{"formula": "cubic GaP", "case": "substitutional ruthenium impurity at the gallium site (Ru_Ga), charge -1, spin 1, about C3v symmetry, nucleus: P with 1 Ru at 2.27 Å and 3 Ga at 2.36 to 2.37 Å, 2.27 Å from the atom with the most spin", "xc": "PBEsol on HSE06 geometries", "remark": "the ground state is unsure; the isotropic part lacks core polarization; in a test radical the isotropic part was over 25% off the all-electron value", "isotropic component of the phosphorus-31 hyperfine tensor [MHz]": -17.9, "dipolar ³¹P hyperfine coupling T (A∥ = A_iso + 2T) [MHz]": -1.56}